Simulation summary

With rVV10, we obtain for Li2HfCl6 [R-3] an atomic volume of 22.3 Å^3/atom.